Computed values

rhombohedral In₈CdY₇Te₁₆ in R3̄m, #166 by HSEsol => ΔHf -1.02 eV atom⁻¹
monoclinic Ta₃LiO₈ in P2, #3 by r2SCAN => ΔHf -3.02 eV atom⁻¹
Al2S3 in R-3c by r2SCAN => ΔHf -1.21 eV atom⁻¹ [experimental value: Al2S3 (P61): formation enthalpy = -172.9 kcal/mol (298 K, combustion microbomb calorimetry)]
tetragonal cobalt(II) fluoride in P4₂/mnm, #136 by r2SCAN => ΔHf -2.24 eV atom⁻¹ [experimental value: formation enthalpy = -692 kJ/mol, or -2.391 eV/atom (single crystal, 298 K)]
rhombohedral Bi₄TeS₂ in R3̄m, #166 by r2SCAN+D4 => ΔHf -0.22 eV atom⁻¹
orthorhombic ReZrSi in Pnma, #62 by r2SCAN => ΔHf -0.69 eV atom⁻¹
B2 InRh by r2SCAN => ΔHf -0.52 eV atom⁻¹
hexagonal thallium(III) selenide in P6₁, #169 by r2SCAN => ΔHf -0.22 eV atom⁻¹
RbScO2 in P63/mmc by HSE06 => ΔHf -2.77 eV atom⁻¹
tetragonal Ni₂LaP₂ in I4/mmm, #139 by r2SCAN => ΔHf -1.06 eV atom⁻¹
rhombohedral Ir₃Cu₃S₈ in R3̄m, #166 by r2SCAN => ΔHf -0.42 eV atom⁻¹
monoclinic Ag₄AlIr₃S₈O₃₂ in C2/m, #12 by HSE06 => ΔHf -1.20 eV atom⁻¹